At the optB88-vdW level, a 2D form of ordered W0.5Mo0.5Se2 (space group Pmma) (4-layer slab) shows a conduction band minimum below the vacuum level of 4.07 eV.